Calculated properties

Formula; Case; Functional; Remark; IR intensity per cell with the field normal to the surface [km/mol]
α-cristobalite SiO2(101) slab bearing 4.9 single silanols (≡Si-OH) per square nanometer of surface; "band of the symmetric N-C stretch of CH3 bonded to N (the higher in wavenumber of 2 such; 2 modes per cell) at the reacting site after the step Al-O-H* + Hf(NMe2)4 → Al-O-Hf(NMe2)3* + HNMe2 (earlier: AlMe3 monomer binds at O-H and loses Me as CH4, then H2O replaces the grafted group's Me with OH, releasing CH4 (twice)), 1.6 nm² cell"; r²SCAN+rVV10; "not checked against measurements; the product may have lower forms"; 130